Simulation summary

Q: What does LAK on r2SCAN geometries give for an In atom (neighbours O at 2.04, 2.06, 2.06 and 2.11 Å; nearest metal Zn at 2.91 Å; 5.27 Å from the defect) at an O vacancy with one H 4.3 Å away (charge 0; as H on metal; the missing O was bonded to 2 In and 2 Zn; the metals nearest to the vacant site are Zn at 1.9 Å, In at 2.1 Å, Zn at 2.2 Å, Zn at 2.6 Å and Zn at 3.2 Å) in amorphous In-Ga-Zn oxide (In:Ga:Zn = 1:1:2) (remark: a learned potential made the glass; it may ionize in a larger cell; this form is never the stable one in HSE06)?
A: The s-orbital spin population in the atom's PAW sphere is 0.002 electrons, the l = 1 projected spin population in the atom's PAW augmentation sphere is 0.000 electrons and the atomic d spin population ρd within the PAW radius is 0.000 electrons.

Task: estimate the harmonic transition-state theory on RPBE//rev-vdW-DF2 result for CH3CH(CH3)OH* → CH3CH(CH3)O* + H* on Rh(111) already carrying 3.0 × 10¹⁴ CH2CHCH2/cm² (1.01 nm² of surface per periodic cell) (remark: may be too fast, as any rise to the separated fragments isn't counted; the reactant is unbound in this method, so this means little).
Answer: log10(kf/s⁻¹) at 200 °C 1.0, log10(kf/s⁻¹) at 300 °C 2.9 and log10(kf/s⁻¹) at 400 °C 4.2

Q: What does r2SCAN+rVV10 give for C_1 on monolayer MoTe2 (remark: not checked against measurements; the adatom is metastable, as it's lower once it enters or rearranges the surface)?
A: The adsorption energy relative to the free atom (negative = bound) is -3.105 eV.

Task: estimate the r2SCAN+rVV10 result for the band of the umbrella of CH3 bonded to Si (one mode per cell) at the reacting site after the step SiH3CH3(g) → SiH3* + CH3* (at two bonded surface atoms (bare Si and bare Si)) on H/Si(110) (H-capped everywhere but the reacting site) (cell covering 1.3 square nanometres) (remark: not checked against measurements; the product may have lower forms).
Answer: out-of-plane IR intensity per cell 5.1 km/mol

Task: estimate the PBEsol at r2SCAN's lattice result for N on O's site next to a vacancy of O in cubic Sc2O3 in Ia-3 (charge +1, C1 symmetry, local vibrational mode: the only one, mainly a stretch of Sc-N) (remark: its lab check passed, but had no case like this).
Answer: harmonic vibrational frequency 732 1/cm

Task: estimate the PBEsol on rescaled r2SCAN geometries result for a freestanding 0.83-nm-diameter nanowire oriented along the [100] direction of gold dialuminide in Fm-3m, No. 225 (18 atoms per unit cell, composition Al12Au6, T = 300 K, transport along the wire axis) (remark: not checked against measurements).
Answer: G_ball (ΔEF = -0.2 eV) 3.72 G₀, G_ball (ΔEF = -0.1 eV) 3.83 G₀, G_ball (ΔEF = +0.1 eV) 5.08 G₀ and G_ball (ΔEF = +0.2 eV) 6.47 G₀

Task: estimate the ωB97M-V//ωB97X-D3(BJ) result for the gas-phase dissociation As(NEtMe)2(OH) → As(NEtMe)(OH) + NEtMe (remark: not checked against measurements).
Answer: BDE(0 K) 2.56 eV

Task: estimate the r2SCAN + T-matrix and Boltzmann transport result for Sr_Si in β-trisilicon tetranitride (q = -2, Sr relaxed into a vacancy–Sr_i-like complex, phonon–electron scattering omitted, n_def = 1 × 10^20 cm^-3, directional avg.) (remark: this method missed its lab check on dopants that give free carriers; the defect's scattering is probably a little low; this method makes the pure crystal's conductivity far too high).
Answer: phononic thermal conductivity kph at 200 K 84.4 W/m·K, phononic thermal conductivity kph at 400 K 51.6 W/m·K and phononic thermal conductivity kph at 600 K 39.3 W/m·K